Calculated properties

r2SCAN run on ZnPtO2 (P4_12_12) finished: crystallographic density Dx = 9.92 g/cm^3, ΔE vs. competing phases = 49 meV atom⁻¹, E_coh per atom = 4.24 eV atom⁻¹
r2SCAN+rVV10 run on LaNi2Au3Sb4 (R-3m) finished: V/N = 21.2 Å3/atom
r2SCAN+rVV10 run on CdAl2SnAs4 (I-42m) finished: formation energy from the elements = -0.38 eV atom⁻¹
r2SCAN run on Ti3Ta3N5 (P6_3mc) finished: net magnetization = 0.00 Bohr magnetons per atom